Simulation summary

Task: estimate the transition-state theory on rev-vdW-DF2//r2SCAN+rVV10 result for the reaction [C5H7O2]* + Ru(EtCp)(dmpd) → dmpd* + [C5H7O2]Ru(EtCp) (Ru(EtCp)(dmpd) = (2,4-dimethylpentadienyl)(ethylcyclopentadienyl)ruthenium) at a full inhibitor layer of acetylacetone (enol) (bound by Hacac + NH2* → C5H7O2* + NH3; 3.4 per nm²), less one molecule per cell, on amorphous Si3N4 surface with 4.3 NH2 nm⁻² and 4.3 NH nm⁻² (in-plane cell area 1.16 nm², pressure of the gas 10 Pa) (remark: not checked against measurements; crowded by its periodic images; from a constrained structure, not a true saddle; its edge-sharing tetrahedra may be unusually reactive; one patch of a glass that a learned potential made; the final products' energy is unknown; the slab has a lower form; with estimated vibrations).
Answer: log10 of the net rate per site in s⁻¹, ignoring competing reactions (150 °C) -76.3, log10 of the net rate per site in s⁻¹, ignoring competing reactions (250 °C) -61.9 and log10 of the net rate per site in s⁻¹, ignoring competing reactions (350 °C) -52.0

Q: What does transition-state theory on HSE06-D3(BJ)//r2SCAN+rVV10 give for the reaction O-H* + AlMe3 → O-AlMe2* + CH4 (AlMe3 = trimethylaluminium) on amorphous SiO2 surface bearing 4.1 OH groups per nm² (in-plane cell area 1.45 nm², pressure of the gas 10 Pa) (remark: r2SCAN+rVV10 missed its lab check on sticking probabilities; one patch of a glass that a learned potential made; the slab has a lower form)?
A: The log10 of the net rate per site in s⁻¹, ignoring competing reactions (150 °C) is 4.5, the log10 of the net rate per site in s⁻¹, ignoring competing reactions (250 °C) is 4.4, the log10 of the net rate per site in s⁻¹, ignoring competing reactions (350 °C) is 4.4 and the log10 of the net rate per site in s⁻¹, ignoring competing reactions (450 °C) is 4.3.

Q: What does transition-state theory on optB88-vdW//r2SCAN+rVV10 give for the reaction Ru(tmm)(CO)3 → C7H5O3Ru* + H* (by C-H scission; Ru(tmm)(CO)3 = tricarbonyl(trimethylenemethane)ruthenium) at a full inhibitor layer of methanesulfonic acid (bound by MeSO3H → CH3SO3* + ½ H2; 5.7 per nm²), less one molecule per cell, on bare ruthenium(0001) (in-plane cell area 1.57 nm², pressure of the gas 10 Pa) (remark: not checked against measurements; assumes that the H is carried off; the inhibitors move aside, over an unknown barrier; with estimated vibrations)?
A: The log10 of the net rate per site in s⁻¹, ignoring competing reactions (150 °C) is -20.5, the log10 of the net rate per site in s⁻¹, ignoring competing reactions (250 °C) is -16.8 and the log10 of the net rate per site in s⁻¹, ignoring competing reactions (350 °C) is -14.3.

Q: What does transition-state theory on rev-vdW-DF2//r2SCAN+rVV10 give for the reaction [C4H10O3P]* + Mo(PhEt)2 → [C4H10O3P]Mo(PhEt)* + PhEt (Mo(PhEt)2 = bis(ethylbenzene)molybdenum) at a full inhibitor layer of butylphosphonic acid (bound by BuPO3H2 + OH* → PC4H10O3* + H2O; 5.4 per nm²), less one molecule per cell, on amorphous Al2O3 with 7.2 OH per nm² (1.11 nm² cell, gas at 10 Pa) (remark: not checked against measurements; crowded by its periodic images; from a constrained structure, not a true saddle; one patch of a glass that a learned potential made; the products lie above the transition state; the reference layer relaxed to a lower form; the separated products may be too high; the slab has a lower form; with estimated vibrations)?
A: The log10 of the net rate per site in s⁻¹, ignoring competing reactions (150 °C) is -25.4, the log10 of the net rate per site in s⁻¹, ignoring competing reactions (250 °C) is -20.7 and the log10 of the net rate per site in s⁻¹, ignoring competing reactions (350 °C) is -17.6.

Q: What does transition-state theory on rev-vdW-DF2//r2SCAN+rVV10 give for the reaction Si2Cl6 → Si(SiCl3)Cl2* + Cl* at a full inhibitor layer of (dimethylamino)trimethylsilane (bound by SiMe3(NMe2) → SiC5H14N* + ½ H2; 2.0 per nm²) on bare tungsten(110) (in-plane cell area 1.48 nm², pressure of the gas 10 Pa) (remark: not checked against measurements; from a constrained structure, not a true saddle; other bonds change too; the inhibitors move aside, over an unknown barrier; the top may be a constrained point on the way into the layer; with estimated vibrations)?
A: The log10 of the net rate per site in s⁻¹, ignoring competing reactions (250 °C) is -7.7, the log10 of the net rate per site in s⁻¹, ignoring competing reactions (400 °C) is -6.2 and the log10 of the net rate per site in s⁻¹, ignoring competing reactions (550 °C) is -5.2.

Q: What does transition-state theory on rev-vdW-DF2//r2SCAN+rVV10 give for the reaction O-H* + HfCp2Me2 → O-Hf(C5H5)2Me* + CH4 (HfCp2Me2 = bis(cyclopentadienyl)dimethylhafnium) at a full inhibitor layer of bis(dimethylamino)dimethylsilane (bound by SiMe2(NMe2)2 + H* → SiC4H12N* + C2H7N; 1.7 per nm²), less one molecule per cell, on amorphous HfO2 with 6.7 OH per nm² (1.19 nm² cell, gas at 10 Pa) (remark: not checked against measurements; one patch of a glass that a learned potential made; with estimated vibrations)?
A: The log10 of the net rate per site in s⁻¹, ignoring competing reactions (150 °C) is -4.3, the log10 of the net rate per site in s⁻¹, ignoring competing reactions (250 °C) is -4.1 and the log10 of the net rate per site in s⁻¹, ignoring competing reactions (350 °C) is -3.9.